HgIn(011̄2)/AlN(112̄0) by r2SCAN+rVV10 => shortest distance across 2.27 Å, interface dipole 0.130 eV